formula & system & functional & remark & vacancy formation energy E$_f$ (O$_2$ reference at 0 K, no correction) [eV] \\
\hline
a shorted capacitor of polar (Pca21) Hf0.5Zr0.5O2 (111) between Rh(111) electrodes & 6 cation planes thick, ordered alloy, fcc Rh strained to fit the film, abrupt single-domain model, polarization counted from cubic fluorite, polarized from bottom to top, with one O vacancy just under cation plane 3 from the bottom (by its place in the cubic fluorite), on a site that is threefold in the bulk, one per 45 Å², neutral cell & PBEsol on r²SCAN+rVV10 geometries & not checked against measurements; includes a local reversal of the film's polarization; the defect may be spread over several sites; includes a change in the film far from the defect; includes a slide or shear of the stack; includes the electrode's rearranging & 4.33 \\